Computed values

Formula & System & Theory & Remark & Result \\
\hline
wurtzite GaN with Zn on 16.7% of the cation sites and Si on 16.7% of the cation sites & stress-free, one quasi-random Ga32Zn8Si8N48 cell, lowest unconstrained path found for polarization reversal in 48 formula units & r2SCAN+rVV10 & - & volume per cation site (at the transition state) 22.51 Å³; c/a ratio (at the transition state) 1.650; calculated band gap (at the transition state) 1.7 eV \\
planar-constrained hexagonal h-GaN with 25% of the cations replaced by Gd & σ = 0, single SQS configuration, Ga$_{36}$Gd$_{12}$N$_{48}$ & r2SCAN+rVV10 & - & volume per cation site 25.46 Å³; c/a ratio 1.390 \\
polar orthorhombic (Pca21) ZrO2 with Ce on 6.25% of the cation sites & (111) film at 0% biaxial strain, one quasi-random Zr30Ce2O64 cell & r2SCAN+rVV10 & - & volume per cation site 34.41 Å³; mean polar displacement of the anions from their fluorite sites 0.278 Å; mean in-plane stress (positive if tensile) 0.3 GPa \\
polar orthorhombic (Pca21) Hf0.5Zr0.5O2 with Al on 6.25% of the cation sites and compensating vacancies on 1.56% of the O sites & (001) film at -3% biaxial strain, one quasi-random Hf15Zr15Al2O63 cell, lowest unconstrained path found for polarization reversal in 32 formula units & r2SCAN+rVV10 & - & volume per cation site (at the transition state) 31.90 Å³; calculated band gap (at the transition state) 4.0 eV \\
ZrO$_{2}$ (polar orthorhombic Pca2₁) doped with Bi on 6.25% of the cation sublattice and charge-balanced by vacancies on 1.56% of O sites & σ = 0, single SQS configuration, Zr$_{30}$Bi$_{2}$O$_{63}$ & r2SCAN+rVV10 & - & volume per cation site 34.42 Å³; mean polar displacement of the anions from their fluorite sites 0.275 Å \\
Hf$_{0.5}$Zr$_{0.5}$O$_{2}$ (polar orthorhombic Pca2₁) doped with Mg on 3.12% of the cation sublattice and charge-balanced by vacancies on 1.56% of O sites & -3% biaxial strain relative to the polar phase's (111) plane, lowest-energy orientation for this phase, one Zr$_{16}$Hf$_{15}$MgO$_{63}$ SQS cell & r2SCAN+rVV10 & - & volume per cation site 32.43 Å³; mean in-plane stress (positive if tensile) -12.5 GPa \\
HfO$_{2}$ (polar orthorhombic Pca2₁) doped with Mg on 3.12% of the cation sublattice and charge-balanced by vacancies on 1.56% of O sites & (111) film, equibiaxial strain +3%, one SQS realization, cell contents Hf$_{31}$MgO$_{63}$ & r2SCAN+rVV10 & - & volume per cation site 34.23 Å³; mean polar displacement of the anions from their fluorite sites 0.233 Å; mean in-plane stress (positive if tensile) 9.2 GPa \\
ZrO$_{2}$ (polar orthorhombic Pca2₁) doped with Pb on 9.38% of the cation sublattice and charge-balanced by vacancies on 4.69% of O sites & unstressed, one Zr$_{29}$Pb$_{3}$O$_{61}$ SQS, uniform polarization inversion, SA-type oxygen displacement across the cation planes, Pbcm structure on the path & r2SCAN+rVV10 & - & volume per cation site (at the transition state) 33.80 Å³; calculated band gap (at the transition state) 3.1 eV \\
wurtzite AlN with La on 16.7% of the cation sites, with the dopants confined to every second basal plane & stress-free, Al40La8N48 cell & r2SCAN+rVV10 & - & volume per cation site 23.79 Å³; c/a ratio 1.612; mean internal parameter u 0.3805 \\
HfO$_{2}$ (polar orthorhombic Pca2₁) doped with Sr on 3.12% of the cation sublattice and charge-balanced by vacancies on 1.56% of O sites & (111) film, -2% biaxial strain, Hf$_{31}$SrO$_{63}$ SQS cell, homogeneous polarization switching via Pbcm with O crossing the cation planes & r2SCAN+rVV10 & - & volume per cation site (at the transition state) 32.17 Å³; calculated band gap (at the transition state) 3.9 eV \\
rock salt GaN & stress-free & r2SCAN+rVV10 & - & volume per cation site 18.65 Å³ \\
wurtzite GaN with 12.5% Ca and 12.5% Hf on the cation sublattice & stress-free, single Ga$_{36}$Ca$_{6}$Hf$_{6}$N$_{48}$ special quasirandom structure, lowest-barrier path found without constraints for polarization reversal in 48 formula units & r2SCAN+rVV10 & - & volume per cation site (at the transition state) 25.27 Å³; c/a ratio (at the transition state) 1.600; calculated band gap (at the transition state) 1.6 eV \\
antipolar Pbca polymorph of Hf$_{0.5}$Zr$_{0.5}$O$_{2}$ co-substituted with lanthanum (3.12% of metal sites) and aluminum (3.12% of metal sites) and compensated by oxygen vacancies (1.56% of oxygen sites) & σ = 0, single SQS configuration, Hf$_{15}$Zr$_{15}$LaAlO$_{63}$ & r2SCAN+rVV10 & - & volume per cation site 33.27 Å³ \\
planar-constrained hexagonal h-Ga$_{0.75}$Sc$_{0.25}$N with 33.3% of the cations replaced by Al & σ = 0, single SQS configuration, Ga$_{20}$Al$_{16}$Sc$_{12}$N$_{48}$ & r2SCAN+rVV10 & - & volume per cation site 22.20 Å³; c/a ratio 1.297 \\
wurtzite GaN with O on 6.25% of the anion sites and compensating vacancies on 2.08% of the cation sites & stress-free, Ga47N45O3 cell, uniform polarization reversal through the layered hexagonal structure & r2SCAN+rVV10 & - & volume per cation site (at the transition state) 22.09 Å³; c/a ratio (at the transition state) 1.415; calculated band gap (at the transition state) 2.0 eV \\
ZrO$_{2}$ (polar orthorhombic Pca2₁) doped with Gd on 6.25% of the cation sublattice and charge-balanced by vacancies on 1.56% of O sites & biaxially strained (-1%) (001) film, single Zr$_{30}$Gd$_{2}$O$_{63}$ SQS, coherent polarization reversal by exchange of the polar and nonpolar spacer layers & r2SCAN+rVV10 & 4f levels left out & volume per cation site (at the transition state) 33.89 Å³; calculated band gap (at the transition state) 4.3 eV \\
Er-doped wurtzite AlN with Er on 50% of cation sites & zero external stress, single Al$_{24}$Er$_{24}$N$_{48}$ SQS cell, concerted ferroelectric switching via layered hexagonal geometry & r2SCAN+rVV10 & 4f levels left out & volume per cation site (at the transition state) 26.35 Å³; c/a ratio (at the transition state) 1.285; calculated band gap (at the transition state) 1.5 eV \\
polar orthorhombic (Pca21) ZrO2 with Sc on 6.25% of the cation sites and compensating vacancies on 1.56% of the O sites & (001) film at -1% biaxial strain, one quasi-random Zr30Sc2O63 cell, lowest unconstrained path found for polarization reversal in 32 formula units & r2SCAN+rVV10 & - & volume per cation site (at the transition state) 33.50 Å³; calculated band gap (at the transition state) 4.0 eV \\
Y-doped tetragonal (P42/nmc) ZrO$_{2}$ with Y on 12.5% of cation sites and compensating vacancies on 3.12% of O sites & 0% biaxial strain relative to the polar phase's (111) plane, lowest-energy orientation for this phase, one Zr$_{28}$Y$_{4}$O$_{62}$ SQS cell & r2SCAN+rVV10 & the tetragonal cell is distorted, and is tetragonal only on average & volume per cation site 34.16 Å³; mean in-plane stress (positive if tensile) 1.8 GPa \\
Zn-Ta codoped zincblende AlN with 33.3% and 16.7% of the cations replaced, respectively & σ = 0, single SQS configuration, Al$_{24}$Zn$_{16}$Ta$_{8}$N$_{48}$ & r2SCAN+rVV10 & - & volume per cation site 22.98 Å³ \\
tetragonal (P42/nmc) ZrO2 with Al on 6.25% of the cation sites and compensating vacancies on 1.56% of the O sites & clamped to the polar phase's (001) plane at -2% biaxial strain, in its own lowest orientation, one quasi-random Zr30Al2O63 cell & r2SCAN+rVV10 & - & volume per cation site 32.52 Å³; mean in-plane stress (positive if tensile) -7.5 GPa \\
polar orthorhombic (Pca21) HfO2 & (001) film at 0% biaxial strain & r2SCAN+rVV10 & - & volume per cation site 33.10 Å³; mean polar displacement of the anions from their fluorite sites 0.287 Å; mean in-plane stress (positive if tensile) 0.1 GPa \\
Ga- and Ta-codoped o-ZrO$_{2}$ (Pca2₁), Ga at 6.25% and Ta at 6.25% of the cation sublattice & σ = 0, single SQS configuration, Zr$_{28}$Ga$_{2}$Ta$_{2}$O$_{64}$ & r2SCAN+rVV10 & - & volume per cation site 33.57 Å³; mean polar displacement of the anions from their fluorite sites 0.258 Å \\
Eu-doped tetragonal (P42/nmc) HfO$_{2}$ with Eu on 12.5% of cation sites and compensating vacancies on 3.12% of O sites & σ = 0, single SQS configuration, Hf$_{28}$Eu$_{4}$O$_{62}$ & r2SCAN+rVV10 & the tetragonal cell is distorted, and is tetragonal only on average & volume per cation site 33.75 Å³ \\
Hf$_{0.5}$Zr$_{0.5}$O$_{2}$ (polar orthorhombic Pca2₁) doped with Y on 6.25% of the cation sublattice and charge-balanced by vacancies on 1.56% of O sites & (111) epitaxial film, -3% biaxial strain, alloy modeled by one Hf$_{15}$Zr$_{15}$Y$_{2}$O$_{63}$ SQS, polarization reversal of 32 formula units along the lowest path found without constraints & r2SCAN+rVV10 & the saddle is unconfirmed & volume per cation site (at the transition state) 33.08 Å³; calculated band gap (at the transition state) 4.4 eV \\
zinc blende GaN with Li on 2.08% of the cation sites and Zr on 4.17% of the cation sites & stress-free, one quasi-random Ga45Zr2LiN48 cell & r2SCAN+rVV10 & - & volume per cation site 22.97 Å³ \\
ZrO$_{2}$ (polar orthorhombic Pca2₁) doped with Mg on 3.12% of the cation sublattice and charge-balanced by vacancies on 1.56% of O sites & +3% biaxial strain relative to the polar phase's (111) plane, lowest-energy orientation for this phase, one Zr$_{31}$MgO$_{63}$ SQS cell & r2SCAN+rVV10 & the best-oriented polar phase is strongly distorted & volume per cation site 34.94 Å³; mean in-plane stress (positive if tensile) 7.8 GPa \\
polar orthorhombic (Pca21) HfO2 with Bi on 6.25% of the cation sites and compensating vacancies on 1.56% of the O sites & stress-free, one quasi-random Hf30Bi2O63 cell, uniform polarization reversal with the polar and spacer layers swapping roles & r2SCAN+rVV10 & - & volume per cation site (at the transition state) 35.52 Å³; calculated band gap (at the transition state) 3.2 eV \\
cubic zinc-blende Al$_{0.83}$Sc$_{0.17}$N with 2.08% of the cations substituted by La & σ = 0, single SQS configuration, Al$_{39}$Sc$_{8}$LaN$_{48}$ & r2SCAN+rVV10 & - & volume per cation site 22.37 Å³ \\
Ti-doped m-ZrO$_{2}$ (P21/c), 6.25 cat% Ti & -2% biaxial strain relative to the polar phase's (111) plane, lowest-energy orientation for this phase, one Zr$_{30}$Ti$_{2}$O$_{64}$ SQS cell & r2SCAN+rVV10 & the monoclinic phase is strongly distorted & volume per cation site 34.55 Å³; mean in-plane stress (positive if tensile) -2.7 GPa \\
Y,Ga-codoped polar orthorhombic (Pca2_1) ZrO$_{2}$ with Y on 6.25% and Ga on 6.25% of the cation sites and compensating vacancies on 3.12% of the O sites & σ = 0, single SQS configuration, Zr$_{28}$Y$_{2}$Ga$_{2}$O$_{62}$ & r2SCAN+rVV10 & - & volume per cation site 34.00 Å³; mean polar displacement of the anions from their fluorite sites 0.227 Å \\
Lu-doped wurtzite AlN with Lu on 33.3% of cation sites & (0001) film, equibiaxial strain +3%, one SQS realization, cell contents Al$_{32}$Lu$_{16}$N$_{48}$ & r2SCAN+rVV10 & - & volume per cation site 24.84 Å³; c/a ratio 1.446; mean internal parameter u 0.4090; mean in-plane stress (positive if tensile) 7.6 GPa \\